Computed values

Zr2ScIr6Co3 in C2/m was studied in DFT-LDA (remark: doubtful: it includes the strain energy of another functional's geometry), where its energy of mixing from ZrIr2Co and ScIr2Co in the P4/mmm structure equals 40.95 meV/atom.